{"formula": "AlN", "sg": "P6_3mc, No. 186", "case": "wurtzite structure, in shear on (0001) along [2-1-10], other stresses relaxed", "xc": "RPBE", "shear stress (true) at 21% applied shear strain [GPa]": 17.3, "shear stress (true) at 24.5% applied shear strain [GPa]": 18.1, "shear stress (true) at 26.3% applied shear strain [GPa]": 18.2, "shear stress (true) at 28% applied shear strain [GPa]": 18.1, "shear stress (true) at 29.8% applied shear strain [GPa]": 17.8, "shear stress (true) at 31.5% applied shear strain [GPa]": 17.1}
{"formula": "SiC", "sg": "P6_3mc, No. 186", "case": "4H polytype, in shear on (11-22) along [11-2-3], other stresses relaxed", "xc": "DFT (PBEsol)", "shear stress (true) at 31.5% applied shear strain [GPa]": 45.9}
{"formula": "ZnO", "sg": "P6_3mc, No. 186", "case": "wurtzite structure, in shear on (11-22) along [-1-123], other stresses relaxed", "xc": "DFT (PBEsol)", "shear stress (true) at 1.4% applied shear strain [GPa]": 0.64, "shear stress (true) at 3.5% applied shear strain [GPa]": 1.60, "shear stress (true) at 7% applied shear strain [GPa]": 3.13, "shear stress (true) at 10.5% applied shear strain [GPa]": 4.54, "shear stress (true) at 14% applied shear strain [GPa]": 5.76, "shear stress (true) at 17.5% applied shear strain [GPa]": 6.72}
{"formula": "Al2O3", "sg": "R-3c, No. 167", "case": "corundum-type structure, in shear on (01-12) along [0-111], other stresses relaxed", "xc": "DFT (r2SCAN)", "shear stress (true) at 18.4% applied shear strain [GPa]": 31.1, "shear stress (true) at 18.8% applied shear strain [GPa]": 30.7, "shear stress (true) at 19.2% applied shear strain [GPa]": 19.1, "shear stress (true) at 21% applied shear strain [GPa]": 13.4}
{"formula": "GaAs", "sg": "F-43m", "case": "ordered alloy with C on 1 of 8 Ga sites, neutral Ga7CAs8 cell of symmetry F-43m, in shear on (111) along [11-2], other stresses relaxed", "xc": "DFT (PBEsol)", "shear stress (true) at 1.4% applied shear strain [GPa]": 0.44, "shear stress (true) at 3.5% applied shear strain [GPa]": 1.05, "shear stress (true) at 7% applied shear strain [GPa]": 1.96, "shear stress (true) at 10.5% applied shear strain [GPa]": 2.72, "shear stress (true) at 14% applied shear strain [GPa]": 3.28, "shear stress (true) at 17.5% applied shear strain [GPa]": 3.65}
{"formula": "BN", "sg": "F-43m, No. 216", "case": "in shear on (111) along [-1-12], other stresses relaxed", "xc": "RPBE", "shear stress (true) at 21% applied shear strain [GPa]": 76.3, "shear stress (true) at 23.8% applied shear strain [GPa]": 83.3, "shear stress (true) at 24.5% applied shear strain [GPa]": 83.8, "shear stress (true) at 25.4% applied shear strain [GPa]": 81.5}
{"formula": "ZrB2", "sg": "P6/mmm", "case": "AlB2-type structure, in shear on (10-11) along [-12-10], other stresses relaxed", "xc": "RPBE", "shear stress (true) at 21% applied shear strain [GPa]": 39.8, "shear stress (true) at 24.5% applied shear strain [GPa]": 42.5, "shear stress (true) at 26.7% applied shear strain [GPa]": 43.4, "shear stress (true) at 27.4% applied shear strain [GPa]": 43.5, "shear stress (true) at 28% applied shear strain [GPa]": 43.5, "shear stress (true) at 28.9% applied shear strain [GPa]": 42.6}
{"formula": "C", "sg": "Fd-3m", "case": "in shear on (110) along [1-10], other stresses relaxed", "xc": "DFT (r2SCAN)", "shear stress (true) at 1.4% applied shear strain [GPa]": 6.96, "shear stress (true) at 3.5% applied shear strain [GPa]": 17.4, "shear stress (true) at 7% applied shear strain [GPa]": 34.6, "shear stress (true) at 10.5% applied shear strain [GPa]": 51.4, "shear stress (true) at 14% applied shear strain [GPa]": 67.6, "shear stress (true) at 17.5% applied shear strain [GPa]": 83.2}
{"formula": "Mo", "sg": "Im-3m, No. 229", "case": "in shear on (112) along [11-1], other stresses relaxed", "xc": "DFT (PBEsol)", "shear stress (true) at 21% applied shear strain [GPa]": 18.4, "shear stress (true) at 24.5% applied shear strain [GPa]": 19.8}
{"formula": "Ta", "sg": "Im-3m, No. 229", "case": "in shear on (123) along [11-1], other stresses relaxed", "xc": "DFT (r2SCAN)", "shear stress (true) at 1.4% applied shear strain [GPa]": 0.80, "shear stress (true) at 3.5% applied shear strain [GPa]": 2.09, "shear stress (true) at 7% applied shear strain [GPa]": 3.99, "shear stress (true) at 8.8% applied shear strain [GPa]": 4.65, "shear stress (true) at 9.6% applied shear strain [GPa]": 4.78, "shear stress (true) at 10.5% applied shear strain [GPa]": 4.74}
{"formula": "La2O3", "sg": "P-3m1", "case": "A-type structure, in shear on (10-11) along [-12-10], other stresses relaxed", "xc": "DFT (PBEsol)", "remark": "the indices depend on the axes' setting, which may be turned 180° about c from the usual one", "shear stress (true) at 21% applied shear strain [GPa]": 4.24, "shear stress (true) at 24.5% applied shear strain [GPa]": 4.52, "shear stress (true) at 28% applied shear strain [GPa]": 4.60, "shear stress (true) at 31.5% applied shear strain [GPa]": 4.51, "shear stress (true) at 35% applied shear strain [GPa]": 4.23}
{"formula": "CdTe", "sg": "F-43m, No. 216", "case": "in shear on (111) along [1-10], other stresses relaxed", "xc": "RPBE", "shear stress (true) at 1.4% applied shear strain [GPa]": 0.14, "shear stress (true) at 3.5% applied shear strain [GPa]": 0.34, "shear stress (true) at 7% applied shear strain [GPa]": 0.68, "shear stress (true) at 10.5% applied shear strain [GPa]": 0.99, "shear stress (true) at 14% applied shear strain [GPa]": 1.28, "shear stress (true) at 17.5% applied shear strain [GPa]": 1.53}
{"formula": "Si", "sg": "Fd-3m, No. 227", "case": "ordered substitutional alloy with B occupying 1/16 of the Si sites, neutral Si15B cell of symmetry F-43m, in shear on (111) along [11-2], other stresses relaxed", "xc": "RPBE", "shear stress (true) at 21% applied shear strain [GPa]": 7.55, "shear stress (true) at 24.5% applied shear strain [GPa]": 7.80, "shear stress (true) at 28% applied shear strain [GPa]": 7.89, "shear stress (true) at 31.5% applied shear strain [GPa]": 7.98, "shear stress (true) at 35% applied shear strain [GPa]": 7.83, "shear stress (true) at 38.5% applied shear strain [GPa]": 7.58}
{"formula": "WSi2", "sg": "I4/mmm, No. 139", "case": "C11b structure, in shear on (001) along [100], other stresses relaxed", "xc": "RPBE", "shear stress (true) at 21% applied shear strain [GPa]": 33.6}
{"formula": "Ti", "sg": "P6_3/mmc, No. 194", "case": "in shear on (0001) along [1-100], other stresses relaxed", "xc": "DFT (r2SCAN)", "remark": "in r2SCAN the structure is unstable, or nearly so, even before it's strained; sensitive to the electronic smearing", "shear stress (true) at 19.2% applied shear strain [GPa]": 6.43, "shear stress (true) at 20.1% applied shear strain [GPa]": 6.34, "shear stress (true) at 21% applied shear strain [GPa]": -0.60}
{"formula": "Nb", "sg": "Im-3m, No. 229", "case": "in shear on (110) along [1-11], other stresses relaxed", "xc": "DFT (r2SCAN)", "shear stress (true) at 1.4% applied shear strain [GPa]": 0.27}
{"formula": "AlRu", "sg": "Pm-3m, No. 221", "case": "under a constant hydrostatic tension of 2 GPa, in shear on (110) along [001], other stresses relaxed, stress and strain counted from the hydrostatic state", "xc": "DFT (r2SCAN)", "remark": "run without spin, though a magnetic state lies lower at the highest stress", "shear stress (true) at 1.4% applied shear strain [GPa]": 1.82, "shear stress (true) at 3.5% applied shear strain [GPa]": 4.51, "shear stress (true) at 7% applied shear strain [GPa]": 8.75, "shear stress (true) at 10.5% applied shear strain [GPa]": 12.4, "shear stress (true) at 14% applied shear strain [GPa]": 15.2, "shear stress (true) at 17.5% applied shear strain [GPa]": 17.1}
{"formula": "MoSi2", "sg": "I4/mmm, No. 139", "case": "C11b structure, under a constant hydrostatic pressure of 4 GPa, in shear on (110) along [1-11], other stresses relaxed, stress and strain counted from the hydrostatic state", "xc": "DFT (PBEsol)", "shear stress (true) at 21% applied shear strain [GPa]": 30.0, "shear stress (true) at 24.5% applied shear strain [GPa]": 31.1, "shear stress (true) at 28% applied shear strain [GPa]": 30.6, "shear stress (true) at 31.5% applied shear strain [GPa]": 28.0}
{"formula": "Ni", "sg": "Fm-3m", "case": "in shear on (110) along [1-10], other stresses relaxed", "xc": "DFT (PBEsol)", "shear stress (true) at 19.2% applied shear strain [GPa]": 7.43, "shear stress (true) at 21% applied shear strain [GPa]": 7.09}
{"formula": "MgO", "sg": "Fm-3m, No. 225", "case": "in shear on (111) along [11-2], other stresses relaxed", "xc": "DFT (r2SCAN)", "shear stress (true) at 1.4% applied shear strain [GPa]": 1.75, "shear stress (true) at 3.5% applied shear strain [GPa]": 4.42, "shear stress (true) at 7% applied shear strain [GPa]": 8.87, "shear stress (true) at 10.5% applied shear strain [GPa]": 13.2, "shear stress (true) at 14% applied shear strain [GPa]": 17.1, "shear stress (true) at 17.5% applied shear strain [GPa]": 20.6}
{"formula": "Pt", "sg": "Fm-3m, No. 225", "case": "in shear on (001) along [110], other stresses relaxed", "xc": "DFT (r2SCAN)", "remark": "a lower, probably false magnetic state was set aside; sensitive to the electronic smearing; past the first instability in r2SCAN", "shear stress (true) at 17.5% applied shear strain [GPa]": 3.72}
{"formula": "Si3N4", "sg": "P6_3/m, No. 176", "case": "β-Si3N4-type structure, in shear on (10-10) along [-12-10], other stresses relaxed", "xc": "DFT (r2SCAN)", "shear stress (true) at 21% applied shear strain [GPa]": 23.4, "shear stress (true) at 24.5% applied shear strain [GPa]": 27.1, "shear stress (true) at 26.2% applied shear strain [GPa]": 28.8, "shear stress (true) at 26.7% applied shear strain [GPa]": 29.0}
{"formula": "Ru", "sg": "P6_3/mmc, No. 194", "case": "in shear on (10-10) along [-12-10], other stresses relaxed", "xc": "DFT (r2SCAN)", "remark": "past the first instability in r2SCAN", "shear stress (true) at 14% applied shear strain [GPa]": 22.7, "shear stress (true) at 17.5% applied shear strain [GPa]": 23.8, "shear stress (true) at 19.2% applied shear strain [GPa]": 23.3, "shear stress (true) at 21% applied shear strain [GPa]": 21.8}
{"formula": "Ge", "sg": "Fd-3m, No. 227", "case": "in shear on (001) along [100], other stresses relaxed", "xc": "RPBE", "shear stress (true) at 21% applied shear strain [GPa]": 8.32, "shear stress (true) at 22.2% applied shear strain [GPa]": 8.33, "shear stress (true) at 24.5% applied shear strain [GPa]": 8.21, "shear stress (true) at 28% applied shear strain [GPa]": 7.26}